* SiF4 (C2/c): r2SCAN+D3(BJ) (remark: doubtful) directionally averaged hole effective mass (harmonic mean) 6.817 m0
* Y3GeC (Pm-3m): DFT (r2SCAN) enthalpy of formation -0.7 eV/atom
* stannite Cu2ZnGeS4 (I-42m), strained +4.5% in shear between [001] and [100]: revPBE0 computed electronic band gap 2.4 eV; vs measured: unstrained Cu2ZnGeS4 (stannite, I-42m): band gap = 2.25 eV (300 K, direct)
* Fe3In (Fm-3m): RPA@PBEsol (remark: doubtful: it includes the strain energy of another functional's geometry) enthalpy of formation 0.1 eV/atom
* Pt6GaGe (I-42m), biaxial ε_∥ = -1.6%, (001) plane: hybrid DFT (HSE06) computed electronic band gap 0.0 eV
* IrSi4O10 (P4/ncc): LDA+U (remark: doubtful) effective mass of electrons 4.36 m0
* Cd2Mg4Se3S3 (P1): mBJ computed lowest direct bandgap 3.376 eV
* Pb2Sn2AsSb3 (C2/m): DFT-PBEsol near-Fermi-level density of states (DOS, window half-width ≈ 0.2 eV) 0.579 states/eV per atom
* Sr6Pt2Au (P-31m): DFT (r2SCAN) computed electronic band gap 0.0 eV
* Lu2ZnSi2 (Immm): BLYP (remark: doubtful: it includes the strain energy of another functional's geometry) enthalpy of formation -0.4 eV/atom
* In4Al2Sb3As3 (P-4m2), +2.4% equibiaxial strain in (001), other strain components zero: TASK median energy of optical excitations 4.155 eV
* LaNd2SnO (P4/mmm), biaxial ε_∥ = +2%, (001) plane: PET-OMat-S (machine-learned potential) cell volume per atom 25 Å^3/atom